Simulation summary

Task: estimate the r2SCAN+rVV10 result for a 4-atom Sb cluster on graphene (lowest form found, unreacted with the surface) (remark: this method missed its lab check).
Answer: per-atom dissociation energy of the supported cluster into isolated adatoms 2.22 eV, energy cost of splitting off one atom as an isolated adatom 3.71 eV, E_bind per atom, free-atom reference (positive = stable) 2.39 eV and splitting energy into 2-atom + 2-atom adsorbed clusters 3.24 eV

Task: estimate the optB88-vdW//rev-vdW-DF2 result for AlH2F(ads) → AlHF(ads) + H(ads) on Al-terminated RuAl(100) (remark: the same calculation in rev-vdW-DF2 missed its lab check).
Answer: transition-state energy relative to the adsorbed reactant 1.05 eV and transition-state energy relative to the gas-phase reactant -1.33 eV

Task: estimate the ωB97M-V//ωB97X-D3(BJ) result for the gas-phase ion-pair formation e⁻ + LaH(OMe)2 → LaH(OMe)⁺ + OCH3⁻ + e⁻ (remark: not checked against measurements).
Answer: reaction threshold energy from thermochemistry at 0 K 8.44 eV

Q: What does PBEsol give for wurtzite GaN co-doped with Zn (16.7% of cation sites) and Sn (16.7% of cation sites) (no applied stress, one SQS realization with cell contents Ga32Zn8Sn8N48) (remark: not checked against measurements; the gap is narrow, which makes responses unsure)?
A: The thickness-mode electromechanical coupling coefficient kt² is 2.0 %.

Q: What does r²SCAN give for the asymmetric Σ75 grain boundary (3 -4 0)/(2 -11 10) (52.2°) of Cu (fcc) with H at the interface (lowest arrangement found, 2.09 solute atoms per nm²) (remark: the solute changed the boundary's structure; may depend on the cell's size)?
A: The shortest H-Cu contact is 1.70 Å, the avg. Bader charge (H solutes) is -0.30 e and the mean Voronoi volume V_Vor per H impurity atom is 8.2 Å³.

Q: What does LAK on r2SCAN geometries give for an O atom (bonded to 2 In and 2 Ga; 3.82 Å from the defect) at an O vacancy (charge 0; the missing O was bonded to 3 In; nearest metals In at 1.8 Å, In at 2.2 Å, In at 2.3 Å, In at 2.8 Å and Ga at 3.8 Å) in amorphous In-Ga oxide (In:Ga = 3:1) (remark: such values missed their lab check; a learned potential made the glass)?
A: The oxygen-17 quadrupolar coupling C_Q is 1.88 MHz.

Q: What does r2SCAN+rVV10 give for the reaction O-H* + Ru(C6H6)(chd) → O-Ru(C6H6)(chd·H)* (Ru(C6H6)(chd) = (benzene)(1,3-cyclohexadiene)ruthenium) on native oxide of molybdenum, modeled as amorphous MoO3 with 4.1 OH per nm² (1.46 nm² supercell) (remark: this method missed its lab check on barriers; a lower path may exist; from a constrained structure, not a true saddle; its electronic state is in doubt; one patch of a glass that a learned potential made)?
A: The activation barrier from the adsorbed state is 1.73 eV and the transition-state level, with the zero of energy at the separated reactants is -0.12 eV.

Q: What does ωB97M(2)//PBE0-D3(BJ) give for the gas-phase reaction CH3CHCCCH2 → CH3CCCCH + H2 (remark: the same calculation in ωB97M-V missed its lab check on main-group barriers)?
A: The activation enthalpy ΔH‡ at 298 K, one step is 335.9 kJ/mol.